Within HSE06 hybrid DFT, Ba₂YHO₃ (P4/nmm, No. 129) is found to have a calculated Eg (direct) of 4.63 eV.

Yb₃ZrF₁₀ (Cmcm, No. 63) was studied in PBE0, where its calculated Eg (direct) equals 3.01 eV, its density equals 7.21 g/cm^3 and its decomposition energy (negative if stable) equals 39 meV/atom.

antifluorite potassium hexachlororhenate (Fm3̄m, No. 225) was studied in HSE06 hybrid DFT, where its calculated Eg (direct) equals 3.09 eV and its density equals 3.16 g/cm^3. When K2ReCl6 (Fm-3m) is measured, the density is 3.34 g/cm³ (298 K).

Within HSE06 hybrid DFT, PbSbO₂Cl (Cmcm, No. 63) is found to have a calculated Eg (direct) of 2.84 eV.